According to r2SCAN+D3(BJ), a 2D sheet of Mo₂TiS₅Se (Cm, monoclinic) (layer number N = 1) has a formation energy of -1.00 eV per atom.